Task: estimate the HSE06 result for Zr3Co6AlIn2 (Immm) (remark: doubtful).
Answer: cell volume per atom 16.1 Å³ per atom

Q: What does PBEsol give for tetragonal TaAuAl (I4mm)?
A: The DOS within ~0.2 eV of EF is 0.541 states/eV per atom, the average electron speed at the Fermi level is 4.052 10⁵ m/s, the Voigt–Reuss–Hill shear modulus is 62.85 GPa, the Hill-averaged Young's modulus is 168.5 GPa, the elastic modulus C11 is 267.4 GPa and the elastic modulus C12 is 125.8 GPa.

Task: estimate the PET-OMat-S (machine-learned potential) result for spinel CdGa2O4.
Answer: lowest zone-center optical phonon frequency (negative if imaginary) 124.3 cm⁻¹

Task: estimate the r²SCAN result for VPdSi2 (P4/mmm).
Answer: formation energy -0.24 eV atom⁻¹

Task: estimate the MACE-MPA-0 (machine-learned potential) result for Pt4Cu (I4/mmm).
Answer: lowest zone-center optical phonon frequency (negative if imaginary) 59.91 cm⁻¹

Q: What does HSE06 give for L10 MnAl?
A: The theoretical energy gap is 0.00 eV.

Q: What does HSE06 give for tetragonal Rb2ZnCl4 (I4/mmm) (in the Rb2CdCl4 lattice)?
A: The theoretical energy gap is 4.78 eV.

Task: estimate the LDA result for tetragonal AgCd2GaS4 (I-42m).
Answer: elastic modulus C33 84.78 GPa, elastic modulus C44 27.93 GPa, Voigt-Reuss-Hill Poisson ratio ν_VRH 0.368, polycrystalline longitudinal sound velocity 4.458 km s⁻¹, vt (polycrystal) 2.037 km s⁻¹ and elastic Debye temperature θD 242.5 K